Simulation summary

## Ru(0001), with a full layer of H in fcc hollows, surface Ru atom (bonded to 2 H and 9 Ru, and to C of the adsorbate; 0.1 Å above the adsorbate-free surface's top heavy atom) beside intact adsorbed C2H2, coverage 0.99 per nm²
r2SCAN on r2SCAN+rVV10 geometries results
remark: at best metastable, as a reacted form is lower; a bond of the surface opens
Bader charge of Ru (ground state): 0.25 e
Bader charge of Ru (with the core hole, counting its charge): -0.10 e

## bare (001) surface of C54-TiSi2, Ru atom (bonded to 4 C, and to 2 Si and 2 Ti of the surface) of intact adsorbed RuCp2, coverage 0.64 × 10¹⁴ cm⁻²
r2SCAN on r2SCAN+rVV10 geometries results
remark: the thin slab distorts; the surface is metastable, as it has a lower form; partly dissociated, with a bond stretched by over 18%; a bond of the surface opens
Bader charge of Ru (ground state): -0.64 e
Bader charge of Ru (with the core hole, counting its charge): -0.80 e
adsorbate's gain of Bader electrons with the core hole (which overstates the charge transfer): 0.97